Simulation summary

Crystal; Space group; Case; Method; Remark; Result
Fe-Co-Pd-Ni compound Fe₅Co₂Pd₂Ni; No. 123; -; PBEsol+DMFT; -; "largest local d moment surviving at long times in the paramagnet 2.681 Bohr magnetons; instantaneous d-shell moment (maximum over sites) 2.852 Bohr magnetons"
WAl12; Im-3; Cd substituting for W, 1 in 4; HSE06; doubtful; ΔE_sub 2.24 eV
Cu3Ti-type Cu₃Sn (001); -; 4.8 Å thick film; r2SCAN; -; vacuum work function 4.54 eV
NaAlSe2; C2/c; (010) surface, 4.4 Å film; HSE06; -; valence band maximum below the vacuum level 6.43 eV
LaSc3Lu4S12; Pm; -; HSE06; doubtful: it includes the strain energy of another functional's geometry; mixing energy relative to LaLuS₃ and ScLuS₃ in the Pnma structure 12.56 meV per atom
barium palladium bismuth phosphide BaPd₄BiP₂; No. 123; neutral Pd vacancy (V_{Pd}), 32-atom cell, chemical potentials of the pure elements; PBEsol; -; formation enthalpy 0.90 eV
TaWCN; No. 187; neutral W vacancy (V_{W}) (next to 6 C), supercell size: 32 atoms; r2SCAN; -; average DOS within approximately ±0.4 eV of the Fermi level 0.213 states/eV per atom
Ca-Mg-Pt-Al compound Ca₂MgPt₄Al₃; No. 115; Mg-site Ag (Ag_{Mg}), sublattice concentration 1/4; vdW-DF2; doubtful: it includes the strain energy of another functional's geometry; ΔE_sub 1.31 eV
CsPbCl₂Br (101); No. 127; 9.4 Å thick film; r2SCAN; -; valence band maximum below the vacuum level 6.12 eV
Co-In compound CoIn₅; No. 140; -; SevenNet-0 (machine-learned potential); -; bulk elastic modulus 64 GPa
Fe-Co-Al compound Fe₇Co₂Al₃; No. 71; -; PBEsol; -; "Poisson's ratio (Voigt–Reuss–Hill average) 0.337; polycrystalline longitudinal sound velocity 6.349 km/s; aggregate shear-wave velocity VS 3.146 km/s; elastic-constant Debye temperature TD 469.0 K"
anti-ThCr2Si2-type La₂BiO₂; -; Bi-site Sr (Sr_{Bi}), sublattice concentration 1/5; HSE06; -; ΔE_sub 1.11 eV
rubidium osmium oxide Rb₂OsO₄; No. 121; -; LDA; -; "modulus of rigidity (Hill average) 2.11 GPa; Hill-averaged Young's modulus 6.11 GPa; C11 34.63 GPa; C12 16.33 GPa; C13 13.36 GPa; C33 20.67 GPa"
auricupride (AuCu₃); -; Cu-site Nb (Nb_{Cu}), sublattice concentration 1/24; r2SCAN; -; ΔE_sub 1.04 eV
vanadium ruthenium telluride VRu₃Te₆; No. 148; -; PBEsol; -; "C33 138.1 GPa; C44 70.77 GPa; highest zone-center phonon frequency of the computed cell 234.6 cm^-1; Poisson's ratio (Voigt–Reuss–Hill average) 0.259; polycrystalline longitudinal sound velocity 4.399 km/s; aggregate shear-wave velocity VS 2.510 km/s"
iron selenide Fe₂Se₃; No. 167; -; PBEsol; -; average DOS within approximately ±0.4 eV of the Fermi level 0.849 states/eV per atom
titanium antimonide Ti₃Sb; No. 139; neutral Ti vacancy (V_{Ti}) (site 2 of 2), supercell size: 36 atoms; PBEsol; -; "average DOS within approximately ±0.4 eV of the Fermi level 1.324 states/eV per atom; total magnetic moment per cell 0.001 Bohr magnetons; maximum site-projected spin moment 0.000 Bohr magnetons"
Ga₇P₆Sb; No. 160; neutral Ga-on-P antisite defect (Ga_{P}) (site 2 of 6), 42-atom cell, chemical potentials of the pure elements; r2SCAN; -; formation enthalpy 2.46 eV
HfFe4Al8; I4/mmm; Pb substituting for Al (12-fold site), 1 in 32; r2SCAN; -; "average DOS within approximately ±0.4 eV of the Fermi level 0.446 states/eV per atom; degree of spin polarisation around EF -22.25 %; total magnetic moment per cell 25.89 Bohr magnetons; maximum site-projected spin moment 2.002 Bohr magnetons"
tin tungsten molybdenum sulfide Sn₂WMo₂S₁₀; No. 1; neutral S vacancy (V_{S}) (site 3 of 6), supercell size: 30 atoms; LDA; -; computed E_LUMO − E_HOMO 0.000 eV
BaRu2Ge2; Fddd; (100) surface, 9.5 Å film; HSE06; -; average DOS within approximately ±0.2 eV of the Fermi level 0.406 states/eV per atom
BaVSn2F8; P-1; (010) surface, 11.0 Å film; PBEsol; -; CBM depth below vacuum 2.50 eV
Co-Ni-In compound Co₃Ni₃In₂; No. 69; -; SevenNet-0 (machine-learned potential); -; ΔEf 0.08 eV/atom
Cu-In compound Cu₈In; No. 139; -; PET-MAD-S 1.6 (machine-learned potential); -; cell volume per atom 12.5 Å³/atom